First-principles data

| Crystal | Symmetry | Functional | Largest atomic moment [μB] | Magnetisation [T] | Size of the spin polarisation at Fermi level [%] | Lead of parallel spins over the best other order [meV per magnetic atom] |
|---|---|---|---|---|---|---|
| CoCu4 | R-3m | r²SCAN | 1.96 | 0.37 | 31 | 4 |